Simulation summary

optPBE-vdW gives a neutral Si vacancy in CaRhSiN (P4/nmm) (32-atom cell) a near-Fermi-level density of states (DOS, window half-width ≈ 0.4 eV) of 0.233 states/eV per atom.